Simulation summary

Calculations on monoclinic Au1 O4 Sb1 [C2/c, #15] with DSH+SOC yield a computed band gap of 5.05 eV. With r2SCAN, we obtain for tetragonal O4 Sc1 Ta1 [I41md, #109] a computed band gap of 3.73 eV. With HSE06, we obtain for hexagonal Ag2 Au1 Pt1 [P-6m2, #187] a computed band gap of 0.00 eV. With HSE06, we obtain for orthorhombic Al1 Cu1 Pt1 [Ama2, #40] a computed band gap of 0.00 eV. Calculations on hexagonal N1 Ti1 [P63/mmc, #194] (started as NiAs type) with r2SCAN yield a computed band gap of 0.00 eV. Experimentally, N1 Ti1 (phase not stated) has a band gap of 0 eV (metallic, no gap). Calculations on monoclinic Ca2 Pb3 Sn1 Te6 [C2, #5] with HSE06 yield a computed band gap of 1.35 eV. Calculations on monoclinic Na1 Ni1 O2 [P21/c, #14] with optB86b-vdW yield a computed band gap of 0.00 eV. With LDA+SOC, we obtain for tetragonal Hf3 Rh2 Ti1 [P4mm, #99] (-2.25% biaxial strain in the (001) plane) a computed band gap of 0.00 eV. Calculations on TaTi5C6 [P-3m1] with PBEsol+SOC yield a computed band gap of 0.00 eV. Calculations on monoclinic C3 Ge1 Si5 Sn3 [Cm, #8] (-1.5% biaxial strain in the (001) plane) with HSE06 yield a computed band gap of 0.31 eV. Calculations on cubic Cd1 Cl3 Na1 [Pm-3m, #221] with HSE06 yield a computed band gap of 3.30 eV. With PBEsol, we obtain for ZrRhPtIn [I-4m2] a computed band gap of 0.00 eV. Calculations on cubic Ge1 N8 Si5 [F-43m, #216] (at 2 GPa) with GW (G0W0 from r²SCAN) yield a computed band gap of 5.15 eV. With r²SCAN+rVV10+SOC, we obtain for monoclinic Ga2 Ge3 In1 La3 Y3 [C2, #5] a computed band gap of 0.00 eV. With r2SCAN, we obtain for tetragonal Pd5 Sn7 [I4mm, #107] (-4.5% uniaxial strain along [100]) a computed band gap of 0.00 eV. Calculations on NiWO4 [P2/c] (+1.5% biaxial strain in the (010) plane, other dimensions held) with B1WC (remark: not the ground state) yield a computed band gap of 3.02 eV. As measured, unstrained NiWO4 (wolframite, P2/c) has a band gap of 2.97 eV.